First-principles data

Crystal; System; Theory; Remark; Result
bare W(110); "reaction [C3H4F3S]* + Hf(NMe2)4 → NMe2* + [C3H4F3S]Hf(NMe2)3 (Hf(NMe2)4 = tetrakis(dimethylamido)hafnium) at a full inhibitor layer of CF3C2H4SH (bound by CF3C2H4SH → C3H4SF3* + ½ H2; 6.1 per nm²), 1.48 nm² cell, gas at 10 Pa"; transition-state theory on optB88-vdW//r2SCAN+rVV10; "not checked against measurements; an inhibitor lifts off the surface, over an unknown barrier; from a constrained structure, not a true saddle; the final products' energy is unknown; with estimated vibrations"; "log10 of the site-normalised net rate (s⁻¹) at 150 °C, parallel reactions not considered -114.0; log10 of the site-normalised net rate (s⁻¹) at 250 °C, parallel reactions not considered -93.5; log10 of the site-normalised net rate (s⁻¹) at 350 °C, parallel reactions not considered -79.5"
aminated (001) surface of monoclinic HfO2 with bridging NH2 and OH densities of 3.8 and 3.8 nm⁻², respectively; "reaction C4H9S* + H* → BuSH at a full inhibitor layer of butanethiol (bound by BuSH + NH2* → C4H9S* + NH3; 3.8 per nm²), cell footprint 1.06 nm²"; transition-state theory on optB88-vdW//r2SCAN+rVV10; "r2SCAN+rVV10 missed its lab check on layers' densities and losses; a lower path may exist; the slab has a lower form"; "log10 of the site-normalised net rate (s⁻¹) at 150 °C, parallel reactions not considered 0.6; log10 of the site-normalised net rate (s⁻¹) at 250 °C, parallel reactions not considered 4.1; log10 of the site-normalised net rate (s⁻¹) at 350 °C, parallel reactions not considered 6.4; log10 of the site-normalised net rate (s⁻¹) at 450 °C, parallel reactions not considered 7.8"